When Hf<sub>0.5</sub>Zr<sub>0.5</sub>O<sub>2</sub>, tetragonal, S.G. P42/nmc, 6.25% of cation sites occupied by Si (epitaxial constraint: polar phase (111), biaxial strain +2%, orientation of lowest energy for this phase, 1 SQS, Hf<sub>15</sub>Zr<sub>15</sub>Si<sub>2</sub>O<sub>64</sub>) is calculated with HSE06 on r2SCAN+rVV10 geometries (remark: the same calculation in r2SCAN+rVV10 missed its lab check; the tetragonal cell is distorted, and is tetragonal only on average), the total energy referenced to the monoclinic film is -42.9 meV per formula unit.

We ran rev-vdW-DF2 on SiBr<sub>2</sub>I(ads) on Mo<sub>5</sub>Si<sub>3</sub>(110) with Si termination (remark: this method missed its lab check) and found that its reaction energy of formation from gaseous HBr, SiH<sub>4</sub>, HI and H<sub>2</sub> is -3.80 eV.

When a Hf atom (in a molecule with no bond to the surface; bonded to O and 11 C) of intact adsorbed Hf(MeCp)2Me(OMe) on non-crystalline SiO<sub>2</sub> carrying 4.1 OH per nm² of surface (θ = 0.69 nm⁻²) is calculated with r2SCAN ΔSCF on r2SCAN+rVV10 geometries (remark: not checked against measurements; one small patch, and a learned potential made the glass; the surface is metastable, as it has a lower form; less sure for a transition metal in a compound), the core-level Hf 4f7/2 binding-energy shift (relative to Hf bonded to O and 11 C in gaseous Hf(MeCp)2Me(OMe)) is 0.48 eV, the initial-state part of the Hf 4f7/2 shift (relative to Hf bonded to O and 11 C in gaseous Hf(MeCp)2Me(OMe)) is 1.10 eV and the final-state (screening) part of the Hf 4f7/2 shift (relative to Hf bonded to O and 11 C in gaseous Hf(MeCp)2Me(OMe)) is -0.62 eV.

When the surface step CHC(O)O* + O* → CC(O)O* + OH* on the (10-15) face of ruthenium is calculated with optB88-vdW//rev-vdW-DF2 (remark: the same calculation in rev-vdW-DF2 missed its lab check), the reaction barrier referenced to the separately adsorbed reactants is 1.71 eV.

We ran PBE0-D4//rev-vdW-DF2 on the sublimation Al2(C7H10F6NO2)2(Me)4(s) → Al2(C7H10F6NO2)2(Me)4(g) (C7H10F6NO2 has SMILES COCCNCC([O-])(C(F)(F)F)C(F)(F)F) (molecular crystal, space group P21/c, 2 formula units per primitive cell, hypothetical packing copied from the In analogue) (remark: the same calculation in rev-vdW-DF2 missed its lab check on differences between like compounds) and found that its static energy of sublimation ΔE<sub>sub</sub>, phonons and molecular vibrations excluded is 122.3 kJ/mol, its ΔH<sub>sub</sub>(298 K) is 117.6 kJ/mol and its D4 dispersion correction to the static sublimation energy is 131.4 kJ/mol.

When polar orthorhombic (space group No. 29) HfO<sub>2</sub> co-substituted with Y (12.5% of cation sites) and Ti (6.25% of cation sites) plus compensating O-site vacancies (3.12% of O sites) (cell and ions relaxed to zero stress, single Hf<sub>26</sub>Y<sub>4</sub>Ti<sub>2</sub>O<sub>62</sub> SQS cell) is calculated with r2SCAN+rVV10 (remark: the polar phase is strongly distorted), the average AIM (Bader) charge of Y is 2.25 e, the average AIM (Bader) charge of Hf is 2.72 e, the average AIM (Bader) charge of Ti is 2.33 e and the average AIM (Bader) charge of O is -1.36 e.

When Al on Zr's site in monoclinic ZrO2 (P21/c) (charge 0, spin 1/2, about C1 symmetry, nucleus: Zr with 7 O at 2.05 to 2.32 Å, 2.32 Å from the atom with the most spin) is calculated with r2SCAN on HSE06 geometries (remark: a lower, rearranged state exists), the C<sub>Q</sub>(⁹¹Zr) is -36.8 MHz and the Voronoi atomic spin population ρ is -0.012 electrons.

When a free-standing (100) film of 6 cation layers cut from cubic (fluorite, Fm-3m) CeO2 (with 3 H2O taken up on each face per 29 Å² cell) is calculated with r2SCAN+rVV10 (remark: not checked against measurements; some molecules are loosely bound and turn easily; sensitive to the arrangement of H), the mean QTAIM charge of the cations in cation plane 1 from the surface with the higher vacuum level is 2.43 e, the mean QTAIM charge of the cations in cation plane 2 from the surface with the higher vacuum level is 2.38 e, the mean QTAIM charge of the cations in cation plane 3 from the surface with the higher vacuum level is 2.38 e, the mean QTAIM charge of the cations in cation plane 4 from the surface with the higher vacuum level is 2.38 e, the mean QTAIM charge of the cations in cation plane 5 from the surface with the higher vacuum level is 2.38 e and the mean QTAIM charge of the cations in cation plane 6 from the surface with the higher vacuum level is 2.43 e.

We ran r2SCAN on zinc blende GaN with Ca on 16.7% of the cation sites and Ge on 16.7% of the cation sites (stress-free, one quasi-random Ga32Ca8Ge8N48 cell) (remark: not checked against measurements) and found that its a-axis length is 4.610 Å.

We ran LDA on tetragonal (P42/nmc) ZrO2 with Ga on 12.5% of the cation sites and compensating vacancies on 3.12% of the O sites (clamped to the polar phase's (001) plane at 0% biaxial strain, in its own lowest orientation, one quasi-random Zr28Ga4O62 cell) (remark: not checked against measurements; the tetragonal cell is distorted, and is tetragonal only on average) and found that its orientationally averaged ε<sub>∞</sub> is 5.35.

When C on O's site next to interstitial H in β-Ga2O3 (C2/m) (charge -1, at a 3-fold site of O, Cs symmetry, local vibrational mode: the highest of 4, mainly a stretch of C-H) is calculated with r2SCAN, the harmonic wavenumber ν̃ is 3176 cm-1, the harmonic frequency with the defect's H replaced by D is 2326 cm-1 and the harmonic frequency with ¹³C substituted for ¹²C at the defect C atom is 3167 cm-1.

When the process ZrClBr<sub>2</sub>(g) + e⁻ → ZrBr<sub>2</sub>(g) + Cl⁺(g) + 2e⁻ is calculated with r2SCAN-D4//ωB97X-D3(BJ) (remark: not checked against measurements), the 0 K thermochemical limit for the reaction is 18.29 eV.

We ran r2SCAN with spin–orbit coupling + Boltzmann transport with a constant mean free path on cubic Zn<sub>4</sub>Pd<sub>13</sub>La<sub>6</sub> (Im-3m, cubic) (r2SCAN-optimized geometry) (remark: the same calculation in r2SCAN missed its lab check) and found that its ordinary R<sub>H</sub> (295 K, B → 0) is 3.15 ×10⁻¹⁰ m³/C.

When oxygen interstitial in a-InGaZnO<sub>4</sub> (where the defect of charge 0 is a peroxide species, first O coordinated to Ga at 1.88 Å and Zn at 2.07 Å, second to Zn at 2.00 and 2.22 Å) is calculated with HISS (remark: a learned potential made the glass; not checked against measurements, and a related check on crystals missed; a single hole may be bound too weakly; one site in one model; includes a lasting rearrangement of the glass), the effective U of the defect is -1.02 eV.

When an Al atom (in C4H10AlO; bonded to O and C, and to Si of the surface) of the adsorbed product of the step Si-H* + AlMe2(OiPr) → Si-AlMe(OiPr)* + CH4 on silicon (100) surface in the 2×1 reconstruction with one hydrogen atom bonded to each dimer atom (θ = 0.85 nm⁻²) is calculated with r2SCAN ΔSCF on r2SCAN+rVV10 geometries (remark: its lab check passed, but had no case like this; its calibration, in a metal, may not carry over; the product may have lower forms), the aluminum 2p3/2 ionisation energy referred to the adsorbate-free surface's vacuum level after calibration against a single measured line is 78.16 eV.

When an isolated neutral Ni–Y atom pair (lowest-energy electronic state found) is calculated with scalar-relativistic r2SCAN, the relative energy E<sub>rel</sub> of the second-lowest vs. the lowest electronic configuration found at 1.5 Å is 0.04 eV, the relative energy E<sub>rel</sub> of the second-lowest vs. the lowest electronic configuration found at 1.6 Å is 0.19 eV, the relative energy E<sub>rel</sub> of the second-lowest vs. the lowest electronic configuration found at 1.8 Å is 0.48 eV and the relative energy E<sub>rel</sub> of the second-lowest vs. the lowest electronic configuration found at 2 Å is 0.72 eV.

When 5-atom Nb cluster on the W(110) surface (not reacted with the substrate) is calculated with r2SCAN+rVV10 (remark: this method missed its lab check), the energy of the heaped or upright form less the flat-lying form is 1.31 eV.

When Si–Ge bond cleavage in SiH(OH)<sub>2</sub>-GeH<sub>3</sub> (a cluster model of SiGe) by OH⁻ in aqueous solution (3 extra explicit H2O, [etchant] = 1 M, associative pathway) is calculated with DLPNO-CCSD(T)/CBS//B3LYP-D4 plus ωB97M-V/SMD solvation (remark: this method missed its lab check; in ωB97M-V/SMD it lies below a neighboring minimum, so is no barrier from that side), the Gibbs free energy change ΔG on going from the separated reactants to the second TS (Si–Ge scission) at 25 °C is 2.8 kJ/mol.

We ran CCSD(T)//ωB97X-D3(BJ) on the gas-phase conversion of MoO<sub>2</sub>Br<sub>2</sub> to MoO<sub>2</sub>(SiH<sub>3</sub>)Br via silylation by Si<sub>2</sub>H<sub>6</sub> with release of SiH<sub>3</sub>Br (remark: not checked against measurements; DFT didn't confirm the whole path; part of the path wasn't followed, so the barrier may be higher; its basis overbinds saddles with such heavy atoms, so the barrier is probably too low) and found that its enthalpy barrier at 298 K for the singlet channel relative to the free reactants is 126.6 kJ/mol.

We ran scalar-relativistic r2SCAN on an isolated neutral Y–Sb atom pair (lowest electronic state found, unrestricted calculation) and found that its ⟨S²⟩(R = 0.7 Å) is 2.00, its ⟨S²⟩(R = 0.8 Å) is 2.00, its ⟨S²⟩(R = 0.9 Å) is 2.00, its ⟨S²⟩(R = 1 Å) is 2.01, its ⟨S²⟩(R = 1.1 Å) is 2.01 and its ⟨S²⟩(R = 1.2 Å) is 2.01.

When interstitial H in TiAl (P4/mmm) (most stable site, H next to 2 Al and 4 Ti) is calculated with r2SCAN (remark: run without spin, though r2SCAN would give the crystal moments), the minimum H-Al distance is 1.98 Å, the minimum H-Ti distance is 2.00 Å and the shortest distance from H to any Al site of the undistorted host lattice is 1.91 Å.

When polar orthorhombic (Pca21) HfO<sub>2</sub> with Co on 6.25% of the cation sites and compensating vacancies on 3.12% of the O sites (no applied stress, random alloy modelled by one Hf<sub>30</sub>Co<sub>2</sub>O<sub>62</sub> SQS, single-domain, axis convention: 1 the longest axis, 3 parallel to P on the fluorite-referenced branch) is calculated with r2SCAN+rVV10 (remark: not checked against measurements), the d33 piezoelectric coefficient is -1.5 pm/V, the d31 piezoelectric coefficient is -2.5 pm/V, the d32 piezoelectric coefficient is -2.4 pm/V, the d15 piezoelectric coefficient is -2.7 pm/V, the d24 piezoelectric coefficient is 6.3 pm/V and the effective d33,f of a film clamped by its substrate, along c is -2.96 pm/V.

When V_N defect in the interface region of SiO<sub>2</sub> on GaN(1-100) (0.6 Å into the GaN from interface 2, at a site bonded to 3 Ga + 1 Si, Fermi level at the VBM of GaN, against N2 molecules) is calculated with HSE06 (remark: one site in one model; the defect moves or rebonds away from this site; not checked against measurements), the E<sub>form</sub>(q = +1) is 0.75 eV and the E<sub>form</sub>(q = 0) is 3.93 eV.

We ran HSE06 + Boltzmann transport with a constant mean free path on PdAl2 (Fm-3m) (r2SCAN structure) (remark: not checked against measurements) and found that its transverse Lorentz-force magnetoresistance Δρ/ρ (mean over three axes, B × MFP = 100 T nm) is 0.47 %, its transverse Lorentz-force magnetoresistance Δρ/ρ (mean over three axes, B × MFP = 1000 T nm) is 16 %, its longitudinal orbital MR ratio [ρ(B) − ρ(0)]/ρ(0) at Bℓ = 100 T nm, three-axis mean is 0.26 % and its longitudinal orbital MR ratio [ρ(B) − ρ(0)]/ρ(0) at Bℓ = 1000 T nm, three-axis mean is 8.6 %.

When a free-standing (001) film of 6 cation layers cut from polar orthorhombic (Pca21) Hf0.5Zr0.5O2 (polar axis c, Hf and Zr in alternate planes, 1×2 cell, with 2 × (OH⁻ added on the positive face and H⁺ added on the negative face), doped with 1 Ge for Hf per 53 Å² cell, dopants in the outermost cation layer at the polarization's positive face) is calculated with r2SCAN on r2SCAN+rVV10 geometries (remark: not checked against measurements; sensitive to the arrangement of H), the doping-induced change in the vacuum level difference (positive polar surface minus negative polar surface) is -0.05 eV.

We ran PBEsol ΔSCF on r2SCAN geometries on P on Ge's site in zinc-blende SiGe (F-43m) (an ordered alloy, charge +1, atom: Ge with 4 Si at 2.40 to 2.42 Å, 3.9 Å from the defect) (remark: such values missed their lab check; one k-point can split like atoms by about 0.3 eV) and found that its Ge 2p core-electron binding energy shift (ΔCEBE) relative to the pristine lattice is 0.29 eV.

When a C atom (bonded to 3 H and Al, and to Rh of the surface; one of 2 alike) of intact adsorbed AlHMe2 on adsorbate-free Rh(111) (θ = 1.01 nm⁻²) is calculated with r2SCAN on r2SCAN+rVV10 geometries (remark: at best metastable, as a reacted form is lower), the Bader effective charge of carbon in the ground state is -0.40 e, the Bader charge on C in the core-hole state, including the charge of the hole is -1.23 e and the increase in the adsorbate's Bader electron population with the core hole (an overestimate of the charge transfer) is 0.67.

When an arsenic atom occupying a silicon lattice site paired with a silicon vacancy in 4H-silicon carbide (S = 1 defect in 4H, Q = -1, occupying two Si_k sites, ~C1 symmetry) is calculated with DD-PBE0 on HSE06 geometries (remark: such values missed their lab check; not corrected for spin contamination), the electron spin dipole-dipole part of the fine-structure parameter D is -2117 MHz and the unsigned ZFS E value (electron spin dipolar term only) is 553 MHz.

When the step along [001] on the (110) surface of MoSi2 (C11b structure, unreconstructed, one layer high, from the vicinal (310) surface with terraces 4.5 Å wide, mean over the Si atoms with 6 neighbours within 3.13 Å) is calculated with PBEsol, the atomic shift from the bulk-truncated position perpendicular to the vicinal plane (positive toward the vacuum) is -0.04 Å and the mean bond-length relaxation (d − d<sub>bulk</sub>)/d<sub>bulk</sub> is -0.7 %.

When gaseous RuCl2(CO)4 (name: tetracarbonyldichlororuthenium) is calculated with binary-encounter-Bethe (BEB) theory on Hartree-Fock orbitals with an ωB97M-V threshold (remark: not checked against measurements; Hartree-Fock's electronic state may differ from DFT's), the electron-impact TICS at 70 eV is 20.4 Å², the electron-impact TICS at 100 eV is 20.4 Å², the electron-impact TICS at 200 eV is 17.0 Å², the electron-impact TICS at 500 eV is 10.4 Å² and the electron-impact TICS at 1000 eV is 6.40 Å².

When wurtzite-type AlN with indium substituted on 8.33% and yttrium on 8.33% of the cation sites (cell and ions relaxed to zero stress, single Al<sub>40</sub>In<sub>4</sub>Y<sub>4</sub>N<sub>48</sub> SQS cell) is calculated with HSE06, the low-frequency dielectric constant for E ⊥ c, clamped cell is 8.67 and the low-frequency dielectric constant for E ∥ c, clamped cell is 10.37.

We ran PBEsol on cubic CuPt<sub>7</sub> (Fm-3m, cubic) (r2SCAN-optimized geometry) and found that its resistivity–mean free path product, constant-λ approximation is 4.92 ×10⁻¹⁶ Ω m².